| crystal | space group | theory | remark | result |
|---|---|---|---|---|
| cubic MnRh2S4 | #227 | DFT (r2SCAN) | - | gap slope with pressure -6.9 meV/GPa; computed gap slope with log volume 0.72 eV; computed least direct gap slope with log volume 0.53 eV; log moment slope with log volume 0.29; hydrostatic bulk modulus 104 GPa |
| monoclinic C6H3Cl2OTl | #14 | r2SCAN+rVV10 | - | gap slope with pressure -77.2 meV/GPa; computed gap slope with log volume 1.03 eV; computed least direct gap slope with log volume 0.73 eV; hydrostatic bulk modulus 13.3 GPa |
| tetragonal CdMgO2 | #122 | DFT (r2SCAN) | - | gap slope with pressure 15.6 meV/GPa; computed gap slope with log volume -1.80 eV; computed least direct gap slope with log volume -1.80 eV; hydrostatic bulk modulus 115 GPa |
| monoclinic AsFO4Ti | #15 | DFT (r2SCAN) | - | gap slope with pressure 34.1 meV/GPa; computed gap slope with log volume -1.67 eV; computed least direct gap slope with log volume -2.16 eV; hydrostatic bulk modulus 48.9 GPa |
| tetragonal AgGa5S4Se4 | #111 | DFT (r2SCAN) | - | gap slope with pressure 37.0 meV/GPa; computed gap slope with log volume -1.50 eV; computed least direct gap slope with log volume -0.76 eV; hydrostatic bulk modulus 40.6 GPa |
| tetragonal O5S2Tb2Ti2 | #139 | DFT (r2SCAN) | 4f levels left out | gap slope with pressure 0.7 meV/GPa; computed gap slope with log volume -0.10 eV; computed least direct gap slope with log volume -0.10 eV; hydrostatic bulk modulus 143 GPa |
| NiMnI4 | R-3m | r2SCAN+U+rVV10 | - | gap slope with pressure -11.9 meV/GPa; computed gap slope with log volume 0.23 eV; computed least direct gap slope with log volume -0.21 eV; log moment slope with log volume 0.04; hydrostatic bulk modulus 18.9 GPa |
| orthorhombic CaCuS3Sc | #63 | DFT (r2SCAN) | - | gap slope with pressure -8.0 meV/GPa; computed gap slope with log volume 0.54 eV; computed least direct gap slope with log volume -0.40 eV; hydrostatic bulk modulus 67.3 GPa |